Simulation summary

Task: estimate the hybrid DFT (HSE06) result for Mg on In's site next to a vacancy of O in bixbyite In2O3 (Ia-3) (charge +2, spin 1/2, on the In site with 6 O at a mean 2.19 Å, about C1 symmetry, nucleus: O with 1 Mg at 2.03 Å and 3 In at 2.19 to 2.36 Å, 2.44 Å from the atom with the most spin).
Answer: a$_{iso}$(¹⁷O) -44.1 MHz, anisotropic part b of the ¹⁷O hyperfine interaction (A∥ = a$_{iso}$ + 2b) -48.2 MHz, e²qQ/h for ¹⁷O -4.38 MHz, asymmetry parameter η 0.45, ∫(ρ↑ − ρ↓) dV over the atom's Voronoi cell 0.297 electrons and PAW-sphere s spin population of the atom 0.008 electrons

Task: estimate the hybrid DFT (HSE06) result for interstitial F next to interstitial H in InGaZnO4 (P2/m) (Ga and Zn ordered in rows, charge +1, spin 1/2, about C1 symmetry, nucleus: O with 2 Ga at 1.81 to 2.07 Å and 1 Zn at 2.02 Å, 2.25 Å from the atom with the most spin) (remark: a lower, rearranged state exists).
Answer: a$_{iso}$(¹⁷O) -42.3 MHz, anisotropic part b of the ¹⁷O hyperfine interaction (A∥ = a$_{iso}$ + 2b) -60.6 MHz, e²qQ/h for ¹⁷O -4.64 MHz, asymmetry parameter η 0.86, ∫(ρ↑ − ρ↓) dV over the atom's Voronoi cell 0.361 electrons and PAW-sphere s spin population of the atom 0.008 electrons

Task: estimate the DD-PBE0 on HSE06 geometries result for an oxygen–silicon divacancy (VO–VSi) in alpha-quartz silica (charge -1, spin 1/2, about C1 symmetry, nucleus: O with 2 Si at 1.60 to 1.65 Å, 2.7 Å from the atom with the most spin).
Answer: a$_{iso}$(¹⁷O) -5.00 MHz, anisotropic part b of the ¹⁷O hyperfine interaction (A∥ = a$_{iso}$ + 2b) -1.56 MHz, e²qQ/h for ¹⁷O -5.79 MHz and ∫(ρ↑ − ρ↓) dV over the atom's Voronoi cell 0.007 electrons

Task: estimate the r²SCAN on HSE06 geometries result for a La substitutional on Zr (LaZr) in ordered Hf$_{0.5}$Zr$_{0.5}$O$_{2}$ (Pc, monoclinic) (polar orthorhombic phase, Hf and Zr in alternate (001) planes, charge +2, spin 3/2, about C1 symmetry, nucleus: O with 1 Hf at 2.09 Å, 1 O at 2.09 Å, 1 Zr at 2.14 Å and 1 La at 2.32 Å, 5.2 Å from the atom with the most spin) (remark: a lower, rearranged state exists; the ground state is unsure; the defect's images may have set the spin's place; in a test radical the isotropic part was over 25% off the all-electron value).
Answer: a$_{iso}$(¹⁷O) -27.4 MHz and anisotropic part b of the ¹⁷O hyperfine interaction (A∥ = a$_{iso}$ + 2b) -27.1 MHz

Q: What does PBEsol on HSE06 geometries give for N on O's site in monoclinic HfO2 (P21/c) (charge 0, spin 1/2, on the O site with 3 Hf at a mean 2.08 Å, about C1 symmetry, nucleus: O with 3 Hf at 2.04 to 2.14 Å, 2.8 Å from the atom with the most spin) (remark: this charge is never the stable one)?
A: The a$_{iso}$(¹⁷O) is -6.88 MHz, the anisotropic part b of the ¹⁷O hyperfine interaction (A∥ = a$_{iso}$ + 2b) is -6.89 MHz, the e²qQ/h for ¹⁷O is -0.69 MHz and the ∫(ρ↑ − ρ↓) dV over the atom's Voronoi cell is 0.044 electrons.

Task: estimate the hybrid DFT (HSE06) result for a N substitutional on O (NO) in wurtzite zinc oxide (charge +1, spin 1, about C1 symmetry, nucleus: O with 4 Zn at 1.96 to 1.98 Å, 3.14 Å from the atom with the most spin) (remark: this charge is never the stable one).
Answer: a$_{iso}$(¹⁷O) -2.62 MHz, anisotropic part b of the ¹⁷O hyperfine interaction (A∥ = a$_{iso}$ + 2b) -3.09 MHz, e²qQ/h for ¹⁷O -0.51 MHz, asymmetry parameter η 0.71, ∫(ρ↑ − ρ↓) dV over the atom's Voronoi cell 0.032 electrons and PAW-sphere s spin population of the atom 0.001 electrons

Q: What does PBEsol on HSE06 geometries give for Fe on Zr's site in monoclinic ZrO2 (P21/c) (charge -1, spin 5/2, about C1 symmetry, nucleus: O with 2 Zr at 2.03 to 2.04 Å and 1 Fe at 2.05 Å, 2.05 Å from the atom with the most spin)?
A: The a$_{iso}$(¹⁷O) is -10.7 MHz, the anisotropic part b of the ¹⁷O hyperfine interaction (A∥ = a$_{iso}$ + 2b) is -3.51 MHz, the e²qQ/h for ¹⁷O is -1.18 MHz and the ∫(ρ↑ − ρ↓) dV over the atom's Voronoi cell is 0.144 electrons.

Q: What does hybrid DFT (HSE06) give for the vacancy–H complex (Vac$_{Al}$–H$_{i}$) in alpha-alumina (charge 0, spin 1, about C1 symmetry, nucleus: O with 3 Al at 1.87 to 1.99 Å, with the most spin) (remark: the ground state is unsure)?
A: The a$_{iso}$(¹⁷O) is -26.4 MHz, the anisotropic part b of the ¹⁷O hyperfine interaction (A∥ = a$_{iso}$ + 2b) is -62.1 MHz, the e²qQ/h for ¹⁷O is -13.1 MHz, the asymmetry parameter η is 0.19, the ∫(ρ↑ − ρ↓) dV over the atom's Voronoi cell is 0.802 electrons and the PAW-sphere s spin population of the atom is 0.012 electrons.

Task: estimate the hybrid DFT (HSE06) result for B on Ge's site in α-quartz GeO2 (P3121) (charge +1, spin 1, about C1 symmetry, nucleus: O with 1 B at 1.48 Å and 1 Ge at 1.83 Å, 2.4 Å from the atom with the most spin) (remark: a lower, rearranged state exists).
Answer: a$_{iso}$(¹⁷O) -22.0 MHz, anisotropic part b of the ¹⁷O hyperfine interaction (A∥ = a$_{iso}$ + 2b) -44.9 MHz, e²qQ/h for ¹⁷O 8.66 MHz, asymmetry parameter η 0.70, ∫(ρ↑ − ρ↓) dV over the atom's Voronoi cell 0.566 electrons and PAW-sphere s spin population of the atom 0.010 electrons